Simulation summary

[RPBE at r2SCAN's lattice] bixbyite In2O3 [Ia-3], Mg on In's site next to Si on In's site, charge 0, C1 symmetry (remark: the structure may be metastable in r2SCAN; further local modes may be missing): average Si–O bond length over 4 bonds to the defect Si = 1.714 Å, average Mg–O bond length over 3 bonds to the defect Mg = 2.109 Å